First-principles data

crystal	symmetry	case	method	remark	result
Si(100)-(2×1), with one Cl on each dimer atom	-	Al atom (in CH3AlCl; bonded to C and Cl, and to Cl of the surface) of reacted AlMe2Cl (split into CH3AlCl2 (with Cl from the slab, with no bond to the surface) and CH3 (on Si)), coverage 0.85 per nm²	HSE06 ΔSCF on r2SCAN+rVV10 geometries	its lab check passed, but had no case like this; its calibration, in a metal, may not carry over; other products may be lower	Al 2p3/2 XPS peak position on a binding-energy scale zeroed at the adsorbate-free surface's vacuum level and calibrated with one measured line 80.32 eV
underdense amorphous InGaZnO₄ of density 5.24 g/cm³	-	In atom (bonded to 4 O; 2.85 Å from the defect) at interstitial H (charge -1; as a hydroxyl; nearest metals Zn at 2.5 Å, In at 2.7 Å, In at 2.9 Å, Zn at 3.0 Å and In at 3.4 Å)	r²SCAN	such values missed their lab check, which had only other elements; a learned potential made the glass; the structure isn't a minimum in HSE06; it may ionize in a larger cell; metals trap two of the electrons, and in HSE06 such forms are almost never as stable as charge +1; the sign means little, as η is near 1	¹¹⁵In quadrupole coupling C_Q (eQV_zz/h) -206 MHz; electric field gradient asymmetry parameter 0.99
HfZrO4	Cmmm	Ta on Hf's site	HSE	this method missed its lab check on levels	emission linewidth at 300 K for hole capture by the 0 charge state 0.73 eV
SiN(CH₃)₂(ads) + H(ads) → HN(CH₃)₂(ads) + Si(ads) on Co/Si-terminated CoSi(100)	-	-	r2SCAN+rVV10//rev-vdW-DF2	not checked against measurements; the slab's lower magnetic state isn't used	surface reaction energy ΔE, each adsorbate in its own cell -0.38 eV
amorphous SiOCN with 11% H (modelled as Si40O40N18C10H14)	-	one Cl2 molecule, at one cell's lowest site, centred 3.25 Å from the nearest atom of the undisturbed glass, closest contact Cl to H 2.90 Å	r2SCAN+rVV10	not checked against measurements; the glass is a bond-switching model; for the intact gas, which may also react with the glass	E_sol (vs. free gas, < 0 if bound) -0.60 eV; E_sol(with ZPE) − E_sol(without ZPE) 0.02 eV
Mo(OH)* + H* → Mo* + H₂O* on the silicon-terminated (110) surface of Mo₃Si	-	-	harmonic transition-state theory on r2SCAN+rVV10//rev-vdW-DF2	the same calculation in rev-vdW-DF2 missed its lab check on barriers; the saddle is only one stage's, and another may be higher; DFT didn't follow the whole path	log10 of the forward rate constant in site⁻¹ s⁻¹ at 200 °C and unit coverages -6.9; log10 of the forward rate constant in site⁻¹ s⁻¹ at 300 °C and unit coverages -3.5; log10 of the forward rate constant in site⁻¹ s⁻¹ at 400 °C and unit coverages -1.1; log10(k_rev/s⁻¹) at 300 °C, per site at unit coverages 5.2
the gas-phase dissociation MnH(CO)2 → MnH(CO) + CO	-	-	r2SCAN-D4//ωB97X-D3(BJ)	not checked against measurements; a ground state's spin is unsure	0 K bond dissociation energy 0.89 eV
diffusion of the Si vacancy along the coincidence interface of Si-terminated CoSi2(111) with Ru(0001)	-	matched at 7:13 surface cells, rotated by 5.2°, Ru strained by 2% and 2%	GGA-PBEsol	the same calculation in r2SCAN missed its lab check; an idealized interface	defect formation energy at the boundary minus that of the same defect in bulk CoSi₂ -0.60 eV
a free-standing (100) film of 5 cation layers cut from tetragonal (P42/nmc) ZrO2	-	indexed on a 3.6 × 3.6 × 5.2 Å cell, bare	HSE06 on r2SCAN+rVV10 geometries	not checked against measurements; the k-mesh can miss a band edge	mean IE of the two faces 6.11 eV; depth of the conduction band minimum below the vacuum level, averaged over both faces 1.50 eV; computed energy gap (counting any surface states) 4.61 eV
flat, adsorbate-free fcc Ir(211) surface	-	primitive surface cell	PBEsol + Boltzmann transport	the same calculation in r2SCAN missed its lab check	non-specularity 1 − p of electron scattering (0 if specular) 0.670; resistivity increase due to surface scattering times film thickness, per surface, for thick films, averaged over the direction of current flow 4.52 μΩ cm nm; resistivity size-effect coefficient per surface, Δρ × t, thick-film limit, transport along [01-1] 3.61 μΩ cm nm; resistivity size-effect coefficient per surface, Δρ × t, thick-film limit, transport along [1-1-1] 5.43 μΩ cm nm; 1 - p, unrelaxed (0 for a specular surface) 0.681; resistivity size-effect coefficient per surface, Δρ × t, thick-film limit, diffuse limit (p = 0) 6.75 μΩ cm nm
the gas-phase reaction BiMe2(SiH3) → BiMe2 + SiH3	-	-	r2SCAN-D4//PBE0-D3(BJ)	not checked against measurements	bond strength as the dissociation enthalpy at T = 298 K 204.8 kJ/mol
uncovered (0001) face of ruthenium	-	N atom (bonded to 3 F, and to Ru of the surface) of intact adsorbed NF3, coverage 0.99 per nm²	r2SCAN ΔSCF on r2SCAN+rVV10 geometries	its lab check passed, but had no case like this; at best metastable, as a reacted form is lower	N 1s core-level binding energy relative to EF (calibrated against one experimental peak) 404.51 eV
AlMe3 adsorbed on α-cristobalite SiO2(101) with 4.9 Si-CH3 per nm²	-	coverage 0.61 per nm², intact	RPBE-D3//r2SCAN+rVV10	not checked against measurements	E_ads (vs. ½ Al2Me6) 0.00 eV
beta-gallium sesquioxide	C2/m, monoclinic	Os_Ga center, in its lowest form at each charge	HSE	the supercell may bias an open shell's anisotropy; not checked against measurements	linear strain dependence of the formation energy under in-plane biaxial tension on (001), defect charge +2, Fermi level pinned at the valence band edge -52 meV/%; linear coefficient of E_f(ε) for uniaxial stress in the [100] direction, ε > 0 in tension, charge state +2, εF at the VBM 9 meV/%
intermediate of the gas-phase ligand exchange Ni(EtCp)2 + AlH3 → NiH(EtCp) + AlH2(EtCp)	-	triplet, with both the old and the new bonds	PW6B95-D3(BJ)//ωB97X-D3(BJ)	not checked against measurements	H − H(separated reactants) at 298 K -69.1 kJ/mol
a-InGaZnO (In:Ga:Zn = 2:3:1)	-	O atom (bonded to 1 In and 2 Ga; 2.65 Å from the defect) at an O vacancy holding one H (charge +1; as H on metal; the missing O was bonded to 1 In, 2 Ga and 1 Zn; nearest metals Ga at 2.0 Å, Ga at 2.2 Å, Zn at 2.2 Å, In at 2.6 Å and Ga at 2.9 Å)	HSE06 on r2SCAN geometries	such values missed their lab check; a learned potential made the glass; includes a lasting rearrangement of the glass	C_Q(¹⁷O) 5.32 MHz
V_O+H complex in a-InGaO with In:Ga = 2:1	-	charge +1, with H bonded to Ga at 1.90 Å, In at 1.95 Å, In at 2.43 Å, and 2.47 Å from the nearest O	r²SCAN	a learned potential made the glass; this method's wavenumbers just missed their lab check	top harmonic frequency among the H vibrations 1183 cm-1; net Bader charge of H -0.49 e
ZrAl	Cmcm	interstitial C	GGA-PBEsol	not checked against measurements	formation energy relative to the most stable C site in the extreme Zr-rich limit, where a native defect has zero formation energy 0.00 eV; formation energy relative to the most stable C site in the extreme Al-rich limit, where a native defect has zero formation energy 0.00 eV; E_f − E_f,min for C sites at mid-range chemical potentials 0.00 eV
H_i near the SiO₂/4H-SiC interface on the polar c-plane faces	-	4.1 Å into the amorphous SiO2 from interface 2, the C face, (000-1), of 4H-SiC against SiO2, bonded to 1 O at charge +1, bonded to 1 Si at charge -1	r²SCAN	one site in one model; a metastable level in HSE06; the same calculation in HSE06 missed its lab check	trap energy ET − EV for the 0/-1 transition, with EV of 4H-SiC 1.71 eV
gas-phase reaction WCl5 + H2 → WHCl4 + HCl	-	-	PBE0-D3(BJ)	not checked against measurements; spin-orbit coupling is treated only roughly	reaction enthalpy at 298 K 77.6 kJ/mol; ΔS_rxn at 298 K and 1 bar 45 J/(mol K)
antipolar orthorhombic (Pbca) HfO2 with Sr on 3.12% of the cation sites and compensating vacancies on 1.56% of the O sites	-	clamped to the polar phase's (111) plane at -3% biaxial strain, in its own lowest orientation, one quasi-random Hf31SrO63 cell	HSE06 on r2SCAN+rVV10 geometries	not checked against measurements	offset of the highest occupied level from that of the polar Pca2_1 film, aligned at the anions -0.08 eV; conduction band minimum relative to that of the polar Pca21 film (aligned at the anions) 0.36 eV
transition state of the gas-phase protolysis Si(CH3)3(N(CH3)2) + HCl → SiCl(CH3)3 + HN(CH3)2	-	singlet path	ωB97X-D3(BJ)	-	breaking Si–N bond length 2.07 Å; Mayer bond order for the Si-N bond being cleaved 0.60; breaking H–Cl bond length 2.20 Å; Mayer bond order for the H-Cl bond being cleaved 0.09; forming Si–Cl bond length 2.37 Å; MBO of the forming Si–Cl bond 0.71
CoSi₂ (cobalt disilicide)	Fm-3m, cubic	off-center Nb_Co	GGA-PBEsol	not checked against measurements	formation energy relative to the most stable Nb site in the extreme Co-rich limit, where a native defect has zero formation energy 1.76 eV; formation energy relative to the most stable Nb site in the extreme Si-rich limit, where a native defect has zero formation energy 0.91 eV; E_f − E_f,min for Nb sites at mid-range chemical potentials 1.33 eV
intermediate in the aqueous cleavage of the Si-C bond of Si(OH)3-CH2NH2 (a cluster model of a low-k film, as made or after a plasma) by OH⁻	-	3 further explicit waters, etchant at 1 mol/L, associative path; at this point: adduct	B3LYP-D4/C-PCM	-	silicon–carbon separation along the bond to the leaving group 1.982 Å
isolated neutral Se–Re atom pair	-	lowest electronic state found, head-on collision, by centre-of-mass energy	scalar-relativistic Hartree-Fock	not checked against measurements; lacks spin-orbit coupling, which matters here	minimum interatomic separation R_min in a collision at 1 eV 1.947 Å; minimum interatomic separation R_min in a collision at 3 eV 1.848 Å; minimum interatomic separation R_min in a collision at 10 eV 1.666 Å; minimum interatomic separation R_min in a collision at 30 eV 1.442 Å; minimum interatomic separation R_min in a collision at 100 eV 1.166 Å; minimum interatomic separation R_min in a collision at 300 eV 0.916 Å
fluorosilicate glass (SiOF) with 7 atomic percent fluorine (model composition Si₃₆F₈O₆₈)	-	reaction Si-O + H2O → Si-OH + H-O of one molecule with one Si-O bond, at one 1.62 Å bond picked for a low transition state, with the attacked Si bonded to 1 F and 3 O, and the leaving O to 2 Si at an angle of 135° to the bond	r2SCAN+rVV10	the glass is a bond-switching model	zero-point energy correction to the pre-reaction complex energy (relative to the free gas and the empty glass) 0.07 eV; ΔZPE‡ relative to the separated gas molecule and glass host 0.00 eV; zero-point energy correction to the reaction energy (relative to the free gas and the empty glass) 0.09 eV
a-InGaZnO (In:Ga:Zn = 1:3:2)	-	H atom (neighbours Ga at 1.55 Å (which has 3 O), Ga at 2.00 Å (4 O); nearest O at 2.24 and 2.72 Å) at an O vacancy holding one H (charge 0; as H on metal; the missing O was bonded to 3 Ga; nearest metals Ga at 1.9 Å, Ga at 1.9 Å, Ga at 2.5 Å, Ga at 3.3 Å and Ga at 3.3 Å)	HSE06 on r2SCAN geometries	a learned potential made the glass; this form is never the stable one in HSE06	s-orbital spin population in the atom's PAW sphere 0.001 electrons
bare AlN(10-10)	-	surface Al atom (bonded to 3 N, and to N of the adsorbate; level with the adsorbate-free surface's top heavy atom; one of 2 alike) beside reacted SiMe2(NMe2)2 (split into C4H12NSi (on Al and N) and C2H6N (on Al)), coverage 1.08 per nm²	r2SCAN+rVV10	other products may be lower	minimum Al–N bond length 1.78 Å; largest bonded Al–N distance 1.88 Å; r(Al_surf–N_ads) 2.00 Å
Al(Me-amd)(CH3)2 adsorbed on Al-terminated θ-CuAl2(001)	-	Me-amd: N,N'-dimethylacetamidinate	RPBE//rev-vdW-DF2	the same calculation in rev-vdW-DF2 missed its lab check; some starts fell apart, so it may be short-lived	ΔE_ads (negative for stable adsorption) 0.00 eV; E_form using solid Al and CH₄, NH₃ and H₂ gases as references 5.63 eV
SrNi₂As₂	I4/mmm, tetragonal	r2SCAN structure	LAK + Boltzmann transport with a constant mean free path	the same calculation in r2SCAN missed its lab check; so anisotropic that a polycrystal's value can lie far from the mean	Hall carrier density at 295 K from the absolute value of the average Hall coefficient 91.1 ×10²² cm⁻³; Hall mobility per nm of mean free path at 295 K 0.0570 cm²/Vs
otherwise H-terminated Ge(001)-(2×1) with a top layer of Si	-	reaction Cl* + H* → HCl(g) (recombinative desorption; both atoms leave one Si atom) with both atoms from the first of two neighbouring top atoms that aren't dimerised (SiH-Cl and SiH-H), 2.56 nm² cell	r2SCAN+rVV10	-	TS distance between the H and Cl atoms that become bonded 1.44 Å; R(Si-H) in the transition-state geometry, bond broken 1.80 Å; R(Si-Cl) in the transition-state geometry, bond broken 2.87 Å; lower bound on ν‡ (imaginary mode, absolute value) 136 cm-1
gallium-doped wurtzite Al₀.₈₃Sc₀.₁₇N (16.7% of cation sites)	-	stress-free, one quasi-random Al32Sc8Ga8N48 cell	DFT-LDA	-	static k value perpendicular to the c-axis at fixed strain 9.25; clamped static relative permittivity along the c axis 11.42